{"compound": "B2 NiAl", "space_group": "Pm-3m", "system": "+1% biaxial strain in (001), no Poisson relaxation", "method": "PBE", "density of states within about 0.2 eV of the Fermi level [states/eV per atom]": 0.433, "mean Fermi velocity [10⁵ m/s]": 7.181, "energy relative to the unstrained cell [meV/atom]": 2.313, "mean in-plane stress, positive in tension [GPa]": 3.171}
{"compound": "ordered NiGe0.5Si0.5", "space_group": "Pmc21", "system": "+4.5% shear, axes [010] and [001]", "method": "LAK", "density of states within about 0.2 eV of the Fermi level [states/eV per atom]": 0.286}